Calculated properties

With DD-PBE0, we obtain for amorphous indium gallium zinc oxide (In:Ga:Zn = 1:3:2 in atomic ratio) with interstitial oxygen (at a site where it rests at charge 0 as a peroxide ion, with O bonded to Ga at 1.88 Å, Zn at 2.08 Å, and O bonded to Ga at 1.84 Å, Fermi level at the conduction band minimum, against ½O2) (remark: a learned potential made the glass; not checked against measurements, and a related check on crystals missed; one site in one model) a formation energy (charge 0) of 1.29 eV and a formation energy (charge -2) of -2.30 eV.